Calculated properties

Compound & Symmetry & Method & Remark & Result \\
\hline
LaOI on MoTe2 & - & r2SCAN+rVV10 with HSE06 band edges & this method failed a lab check: barrier for holes & valence-band offset (MoTe₂ minus LaOI) 1.94 eV \\
tetragonal NbIr(100) on W(111) [Im3̄m], lattice match 3 & - & r2SCAN+rVV10 & - & interface separation energy 6.06 J/m2; shortest film–substrate distance 2.50 Å; contact potential difference V_CPD 0.425 eV \\
cubic YMg(100) on hexagonal SrAgP(101̄0) & - & r2SCAN+rVV10 & this method failed a lab check: work of separation & interface separation energy 1.65 J/m2 \\
cubic HoMg(111) on trigonal SrZn₂P₂(0001) & - & r2SCAN+rVV10 & this method failed a lab check: work of separation & interface separation energy 2.25 J/m2 \\
cubic RuSi(110) on top of orthorhombic ScAlN₂(010) [wurtzite (10-10)] & - & r2SCAN+rVV10 with HSE06 band edges & - & valence-band offset (RuSi minus ScAlN₂) 2.36 eV; conduction-band offset (RuSi minus ScAlN₂) -1.15 eV \\
Pd contact to InGaP₂(110) & - & r2SCAN meta-GGA & - & interfacial energy σ -2.31 J/m2 \\
tetragonal CuAlS₂(110) on top of tetragonal CuGaS₂(110) & - & r2SCAN+rVV10 with HSE06 band edges & - & valence-band offset (CuAlS₂ minus CuGaS₂) -0.300 eV; conduction-band offset (CuAlS₂ minus CuGaS₂) 0.652 eV \\
junction between β-AlIn₀.₂₅Ga₀.₇₅O₃ and β-Ga₂O₃ on β-Ga₂O₃(010) & - & a dielectric-dependent hybrid with spin–orbit coupling & - & conduction-band offset (β-Ga₂O₃ minus β-AlIn₀.₂₅Ga₀.₇₅O₃) -0.623 eV; calculated Eg(β-AlIn₀.₂₅Ga₀.₇₅O₃) 5.73 eV; calculated Eg(β-Ga₂O₃) 5.04 eV \\
2D heterostructure HfSe₂/Mo₀.₂₅W₀.₇₅S₂ & - & r2SCAN+rVV10 with HSE06 band edges & - & conduction-band offset (HfSe₂ minus Mo₀.₂₅W₀.₇₅S₂) -0.821 eV \\
Fm-3m Ir(111) on P-3m1 CaI2(0001) & - & r2SCAN+rVV10 with HSE06 band edges & this method failed a lab check: a barrier's change between two metals on one substrate & n-type Schottky barrier height 2.14 eV; p-type Schottky barrier height 2.13 eV \\
orthorhombic Ba₂ZnAs₂(110) with a cubic Ag(110) overlayer, lattice match 2 & - & r2SCAN+rVV10 with HSE06 band edges & this method failed a lab check: a barrier's change between two metals on one substrate & n-type Schottky barrier height 0.450 eV; p-type Schottky barrier height 0.666 eV \\
monoclinic HfSe₃(001) on rhombohedral MnTiO₃(101̄4) & - & r2SCAN+rVV10 & - & interface separation energy 0.439 J/m2; shortest film–substrate distance 2.92 Å; interface dipole -0.544 eV \\
cubic Li₂S(111) with a tetragonal MoO₂(001) overlayer & - & r2SCAN+rVV10 with HSE06 band edges & this method failed a lab check: a barrier's change between two metals on one substrate & n-type Schottky barrier height 1.82 eV; p-type Schottky barrier height 2.50 eV \\
cubic ErMg(100) on orthorhombic Co₂Si(001), lattice match 3 & - & r2SCAN+rVV10 & - & interface separation energy 4.26 J/m2; shortest film–substrate distance 2.59 Å; contact potential difference V_CPD -1.68 eV \\
cubic ZrOS(110) on cubic Si(110) & - & r2SCAN+rVV10 & - & interface separation energy 1.61 J/m2; shortest film–substrate distance 2.26 Å; interface dipole -0.142 eV \\
R-3m Sb2Te3(0001) on Pnma GeS(100) & - & r2SCAN+rVV10 with HSE06 band edges & - & valence-band offset (Sb₂Te₃ minus GeS) 0.329 eV; conduction-band offset (Sb₂Te₃ minus GeS) -1.15 eV \\
2D heterostructure MoTe₂/PtSTe & - & r2SCAN+rVV10 with HSE06 band edges & this method failed a lab check: barrier for holes & valence-band offset (PtSTe minus MoTe₂) 0.0988 eV \\
hexagonal Dy(0001) on rhombohedral RbErS₂(101̄4) & - & r2SCAN+rVV10 & this method failed a lab check: work of separation & interface separation energy 0.942 J/m2 \\
tetragonal CaZnF₄(101) on top of tetragonal CuInS₂(101) & - & r2SCAN+rVV10 with HSE06 band edges & - & valence-band offset (CaZnF₄ minus CuInS₂) -4.15 eV; conduction-band offset (CaZnF₄ minus CuInS₂) 2.49 eV \\
tetragonal CuMnAs(110) on orthorhombic BaPdS₂(110) & - & r2SCAN+rVV10 & - & shortest film–substrate distance 2.29 Å; interface dipole 1.26 eV \\
cubic Ir(100) on cubic InAs(100) & - & r2SCAN+rVV10 & - & shortest film–substrate distance 2.47 Å; interface dipole 0.00965 eV \\
cubic Xe(110) on trigonal SiO₂(101̄1), lattice match 2 & - & r2SCAN+rVV10 & - & shortest film–substrate distance 2.59 Å \\
HfO₂ covered by W₃Zr & - & r2SCAN with HSE06 band edges & a learned potential made the glass; doubtful & p-type Schottky barrier height 4.17 eV \\
Hf₅Ga₂C₃ & R3̄m & r2SCAN meta-GGA & - & average volume per atom 15 Å³/atom \\
hexagonal Sc₅Ge₃(0001) on rhombohedral InSe(0001) & - & r2SCAN+rVV10 & - & shortest film–substrate distance 2.57 Å; interface dipole -2.83 eV \\
HfO₂ covered by Hf₃Pt & - & r2SCAN meta-GGA & a learned potential made the glass; this method failed a lab check: effective work function on HfO₂ & EWF 3.40 eV \\
P6222 TaGe2(10-10) on Fm-3m Pd(100), fit 4 & - & r2SCAN+rVV10 & - & interface separation energy 3.87 J/m2; shortest film–substrate distance 2.35 Å; contact potential difference V_CPD -1.12 eV \\
rhombohedral NiS(112̄0) on rhombohedral MoS₂(0001) & - & r2SCAN+rVV10 & - & shortest film–substrate distance 2.33 Å \\
Fm-3m PbF2(111) on Immm Rb2PtS2(011) & - & r2SCAN+rVV10 with HSE06 band edges & - & valence-band offset (PbF₂ minus Rb₂PtS₂) -3.02 eV; conduction-band offset (PbF₂ minus Rb₂PtS₂) -0.00290 eV \\
Pm-3m PbTiO3(100) on Fd-3m Ge(100) & - & r2SCAN+rVV10 & - & shortest film–substrate distance 1.97 Å; interface dipole -0.904 eV \\
Fe₅CoGa₂ & R3m & r2SCAN meta-GGA & - & largest atom-resolved magnetic moment 2.77 μB; net magnetization 1.703 T; absolute value of the spin polarization at EF 48 %; energy by which FM order is favored over the best competing order 48 meV per magnetic atom \\
InSe(0001) [P6₃/mmc] on top of cubic TlBr(110) & - & r2SCAN+rVV10 with HSE06 band edges & - & valence-band offset (InSe minus TlBr) 0.168 eV; conduction-band offset (InSe minus TlBr) -0.561 eV \\